| Crystal | Case | Theory | Average Bader charge of La [e] | Average Bader charge of Zr [e] | Average Bader charge of O [e] |
|---|---|---|---|---|---|
| polar orthorhombic (Pca21) ZrO2 with La on 6.25% of the cation sites and compensating vacancies on 1.56% of the O sites | clamped to the polar phase's (111) plane at -3% biaxial strain, in its own lowest orientation, one quasi-random Zr30La2O63 cell | r2SCAN+rVV10 | 2.14 | 2.68 | -1.34 |